According to rev-vdW-DF2//r²SCAN+rVV10, the reaction H2O → OH* + H* (dissociative adsorption) on bare amorphous InGaZnO4 (1.16 nm² cell) (remark: r2SCAN+rVV10 missed its lab check on barriers; one patch of a glass that a learned potential made) has a ΔE‡ relative to the adsorbed reactants of 0.07 eV, a transition-state energy relative to the separated reactants of -1.21 eV and an E$_{a}$ (reverse) of 0.05 eV.